Within HSE06, a neutral Ag vacancy (V(Ag)) (next to 6 Al and 3 Zr) in ZrAgAl (space group P31m) (supercell size: 27 atoms) is found to have a density of states within about 0.4 eV of the Fermi level of 0.396 states/eV per atom.
Within PBEsol, neutral H at an interstitial site (Hᵢ) in HfCuGaAl (space group Pmmm) (supercell size: 32 atoms) is found to have a density of states within about 0.4 eV of the Fermi level of 0.321 states/eV per atom.
Within HISS, neutral B at an interstitial site (Bᵢ) in Pd₅In (space group R32) (supercell size: 24 atoms) is found to have a density of states within about 0.4 eV of the Fermi level of 0.315 states/eV per atom.
Within vdW-DF2, a Ge substitutional on Au (Ge(Au)) in NbAu₂ (space group P6/mmm) (substituted fraction x = 1/18) is found to have a density of states within about 0.4 eV of the Fermi level of 0.613 states/eV per atom.
Within HSEsol, an Ag substitutional on Ir (Ag(Ir)) in Ca₂Ir₂GaAl (space group C2/c) (substituted fraction x = 1/8) is found to have a density of states within about 0.4 eV of the Fermi level of 0.363 states/eV per atom.
N substituting for C (next to 4 Si) in GeSi5C2 (space group P3m1) (1 in 8) was studied in HSE06, where its density of states within about 0.4 eV of the Fermi level equals 0.128 states/eV per atom.
Sr2Ir3Rh (space group R-3m) was studied in r2SCAN, where its density of states within about 0.4 eV of the Fermi level equals 0.921 states/eV per atom.
Within HSE12s, ZrCuGa (space group Imm2) is found to have a density of states within about 0.4 eV of the Fermi level of 0.512 states/eV per atom.
Within HSE06, a neutral Ir vacancy (12-fold site) in HfIr6Si4 (space group P-6m2) (33-atom cell) is found to have a density of states within about 0.4 eV of the Fermi level of 0.260 states/eV per atom.
Within HSE06, a neutral Sn vacancy (V(Sn)) in AgGa₆Sn (space group P4/mmm) (supercell size: 32 atoms) is found to have a density of states within about 0.4 eV of the Fermi level of 0.348 states/eV per atom.
A Bi substitutional on Sn (Bi(Sn)) in full-Heusler MnCo₂Sn (substituted fraction x = 1/8) was studied in AM05, where its density of states within about 0.4 eV of the Fermi level equals 0.485 states/eV per atom, its spin polarisation near the Fermi level equals 31.67 % and its largest spin moment on one atom equals 3.203 μB.
Ni₈SnAs₂ (space group P1̄) was studied in vdW-DF3-opt1, where its density of states within about 0.4 eV of the Fermi level equals 0.725 states/eV per atom.
A K substitutional on La (K(La)) (site 3 of 3) in BaLa₅Sb₆ (space group C2/m) (substituted fraction x = 1/15) was studied in PBEsol, where its density of states within about 0.4 eV of the Fermi level equals 0.605 states/eV per atom.
Within GAM, TiTa5Al2C4 (space group P3m1) is found to have a density of states within about 0.4 eV of the Fermi level of 0.284 states/eV per atom.
Within PBEsol, Cu₂PbS₂Se (space group Cm) is found to have a density of states within about 0.4 eV of the Fermi level of 0.592 states/eV per atom.
Within rev-vdW-DF2, a Zr substitutional on Hf (Zr(Hf)) (site 2 of 2) in Hf₄GaSnN₂ (space group P6̄m2) (substituted fraction x = 1/16) (remark: doubtful) is found to have a density of states within about 0.4 eV of the Fermi level of 0.359 states/eV per atom.
Within rev-vdW-DF2, a neutral Si vacancy in Ta2RuCoSi2 (space group R-3m) (24-atom cell) is found to have a density of states within about 0.4 eV of the Fermi level of 0.657 states/eV per atom.
Within r2SCAN, a Bi substitutional on Pt (Bi(Pt)) in K₂BaPtO₄ (space group I4̄m2) (substituted fraction x = 1/4) is found to have a density of states within about 0.4 eV of the Fermi level of 0.796 states/eV per atom.
A Hg substitutional on Ga (Hg(Ga)) (site 2 of 2) in MgZrGa₆ (space group P4/mmm) (substituted fraction x = 1/24) was studied in WC, where its density of states within about 0.4 eV of the Fermi level equals 0.376 states/eV per atom.
A Sb substitutional on P (Sb(P)) in BaScP₂O₈ (space group P3̄m1) (substituted fraction x = 1/6) was studied in HSE06, where its density of states within about 0.4 eV of the Fermi level equals 0.574 states/eV per atom.
Neutral C at an interstitial site (Cᵢ) in TiTaRu₆ (space group P4/mmm) (supercell size: 32 atoms) was studied in AM05, where its density of states within about 0.4 eV of the Fermi level equals 1.023 states/eV per atom.
Se substituting for Po in Ra2CuPoO6 (space group Fm-3m) (1 in 4) was studied in BEEF-vdW, where its density of states within about 0.4 eV of the Fermi level equals 0.571 states/eV per atom.
IrIn₂O₆ (space group P4₂/mnm) was studied in PBEsol, where its density of states within about 0.4 eV of the Fermi level equals 0.504 states/eV per atom, its spin polarisation near the Fermi level equals 3.25 % and its largest spin moment on one atom equals 0.094 μB.
Within mBEEF, V5Sn (space group Cmmm) is found to have a density of states within about 0.4 eV of the Fermi level of 0.913 states/eV per atom.
Within HSE12s, the neutral Pt self-interstitial (Ptᵢ) in Ba₆IrPtAu₂ (space group R3) (supercell size: 30 atoms) is found to have a density of states within about 0.4 eV of the Fermi level of 0.540 states/eV per atom.
Within PBEsol, a neutral Tc vacancy in Rb2TcCl6 (space group Fm-3m) (36-atom cell) is found to have a density of states within about 0.4 eV of the Fermi level of 0.750 states/eV per atom.
Neutral O at an interstitial site (Oᵢ) in SrLaPt₂P₂ (space group P6₃/mmc) (supercell size: 36 atoms) was studied in rev-vdW-DF2, where its density of states within about 0.4 eV of the Fermi level equals 0.329 states/eV per atom.
Within PBEsol, a neutral Se-on-Ge antisite defect (Se(Ge)) in Cu₂HgGeSe₂Te₂ (space group Fmm2) (supercell size: 32 atoms) is found to have a density of states within about 0.4 eV of the Fermi level of 0.205 states/eV per atom.
Within HSE06, Nb₂AlSb₃ (space group P4̄m2) is found to have a density of states within about 0.4 eV of the Fermi level of 0.180 states/eV per atom.
A neutral Rh vacancy (V(Rh)) in Rh₂NiGa₃ (space group P4/mmm) (supercell size: 24 atoms) was studied in TPSS, where its density of states within about 0.4 eV of the Fermi level equals 0.449 states/eV per atom.
A Ga substitutional on Ge (Ga(Ge)) in ZrRh₃Ge₂ (space group P6₃/mmc) (substituted fraction x = 1/12) was studied in PBEsol, where its density of states within about 0.4 eV of the Fermi level equals 0.355 states/eV per atom.
Within HSE03, In substituting for Zn (site 3 of 3) in La2CuZn4Ga3 (space group C222) (1 in 12) is found to have a density of states within about 0.4 eV of the Fermi level of 0.364 states/eV per atom.